Boltzmann equation in r2SCAN gives GaHg2AgS4 (space group I-42m, tetragonal) a ratio of coherence conductivity κ_c to total lattice thermal conductivity κ_L at 300 K (BTE with the r2SCAN functional) of 36.11 %, a κ_L,max/κ_L,min at 300 K (r2SCAN, BTE) of 1.53, a smallest principal value of the lattice thermal conductivity tensor at 300 K calculated with the r²SCAN functional of 0.276 W/mK, an average phonon broadening relative to mode frequency at 300 K from the BTE with the r2SCAN functional of 7.97 % and a r2SCAN BTE lattice thermal conductivity at 300 K, averaged over x, y and z of 0.37 W/mK.
r2SCAN meta-GGA gives Fe2MnGa (space group P4/mmm) an average volume per atom of 12.6 Å^3/atom.
r2SCAN+rVV10 predicts that the (10-13) face of Al2NbTi3 (space group P-3m1, trigonal) has an E_vac − E_F of 4.10 eV.
HSE06 hybrid DFT gives Al2Ca5As6 (space group Pbam, orthorhombic) a theoretical energy gap of 0.95 eV.
an independent-particle absorption spectrum (r2SCAN, shifted to HSE06's gap) predicts that Sn3SrS4 (space group Pm, monoclinic) has a theoretical absorption onset relative to the band gap of 0.03 eV.
HSE06 hybrid DFT gives AuLa3O (space group Pnma, orthorhombic) (remark: without scattering by electrons; metallic, and in good metals electrons carry most of the heat; the lattice part leaves out scattering by electrons, so may be too high) a 300 K lattice thermal conductivity (LTC) along a from the Peierls–Boltzmann equation using HSE06 of 1.63 W/mK, a κ_L along b at 300 K (BTE, HSE06) of 1.50 W/mK, a c-axis lattice thermal conductivity at 300 K from the Boltzmann transport equation with HSE06 of 1.58 W/mK, a directionally averaged lattice thermal conductivity κ_L of the isotopically pure crystal at 300 K from the HSE06 phonon BTE of 1.57 W/mK and a highest principal lattice thermal conductivity at 300 K from the Peierls–Boltzmann equation with the HSE06 hybrid functional of 1.63 W/mK.
the Bethe-Salpeter equation (on r2SCAN's bands) predicts that Nb4Sr5O15 (space group P-3c1, trigonal) has a BSE-calculated electron–hole binding energy of the lowest-lying spin-singlet exciton of 0.790 eV, an energy of the lowest singlet exciton relative to the lowest triplet of 161.8 meV, a polarization-maximized oscillator strength of the lowest bright excitonic transition of 0.3 per nm³, a total oscillator strength density of the lowest-lying bright exciton of 0.18 per nm³, an energy spacing from the lowest singlet exciton (S_1) to the first nondark one of 112 meV and an energy offset ΔE of the lowest optically bright exciton from the lowest singlet state of 112 meV.
r2SCAN+rVV10 predicts that ZnCd2Se2S (space group Cmc2_1, orthorhombic) has a density of 5.31 g/cc, a decomposition energy ΔE_d (compound minus competing phases) of 22 meV/atom and a cohesive energy of 2.92 eV per atom.
r2SCAN meta-GGA gives Ir5Ti4MgSc2 (space group Immm, orthorhombic) (NSP calculation) a density of 11.06 g/cc, a cohesive energy of 6.14 eV per atom and an electronic density of states at the Fermi level N(E_F) of 0.618 per eV per atom.
r2SCAN meta-GGA predicts that L21 InHfPd2 has an average volume per atom of 17.5 Å^3/atom.
r2SCAN+rVV10 predicts that Ba2ZnSe3 (space group Pnma) has an average volume per atom of 29.6 Å^3/atom.
anisotropic Eliashberg theory in r2SCAN predicts that Ti8C4N (space group R-3m, rhombohedral) has a superconducting transition temperature from anisotropic Eliashberg theory in r2SCAN, including any correction for spin-orbit coupling of 0.0 K.
G₀W₀@r2SCAN gives Zn2GeS4 (space group I-4, tetragonal) (start: r²SCAN) a minimum direct G0W0 band gap (r2SCAN starting point) of 3.56 eV and an offset of the smallest direct gap above the band gap in G0W0 starting from r2SCAN of 0.00 eV.
r2SCAN meta-GGA gives AuScSe2 (space group R-3m) a density of 6.36 g/cc.
HSE06 hybrid DFT gives VSnO4 (space group Cmmm, orthorhombic) a theoretical smallest direct gap of 2.92 eV and a theoretical band gap including spin-orbit coupling of 2.75 eV.
Boltzmann equation in PET-OMat, on a structure that the potential relaxed and DFT didn't gives VCa2O3 (space group P-3m1, trigonal) (temperature: 300) (remark: without scattering by spins) a κ_L along b at 300 K (BTE, MLIP) of 23.07 W/mK and a phonon thermal conductivity along the c axis at 300 K from the BTE with an ML potential of 21.80 W/mK.